Computed values

HfMoNb2O6 [R3, No. 146]; PBEsol+DMFT; computed band gap: 0.0 eV
In4TaTi5(101) slab [P4/mmm, No. 123], 11.7 Å thick film; HSE06; computed band gap: 0.0 eV
AlB2-type ScB2 [P6/mmm], Ru substituting for Sc, 1 in 8; PET-OMAD-S (machine-learned potential); substitution energy: 1.6 eV
PTeU [I4/mmm, No. 139], neutral P antisite on the Te site (P_Te), 30-atom simulation cell, with respect to the elemental phases; r2SCAN (remark: doubtful: it includes the strain energy of another functional's geometry); formation energy: 0.0 eV